Computed values

Crystal, Space group, Functional, ΔE_f [eV/atom]
Cu2O5Tm2, Pna21, r2SCAN+U, -2.62
HgRa2Sb2, Ibam, r2SCAN+rVV10, -0.92
CaAu4Ga2Al, R-3m, r2SCAN, -0.43
KNpPo2, R-3m, r2SCAN+rVV10, -1.15
CGeTaTi, P63mc, r2SCAN, -0.73
Y4CSb2, I4/mmm, r2SCAN+rVV10, -0.98
AgCu2O4, P-1, r2SCAN, -0.44
Ge4HoRh6, P-6m2, r2SCAN, -0.78
Nb5PtRu6, Immm, r2SCAN, -0.31
Ag2Pd5Zn, I4/mmm, r2SCAN, -0.17
HfTiMoNi, P4mm, r2SCAN, -0.24
double perovskite IrMgO6Pr2, -, r2SCAN, -2.71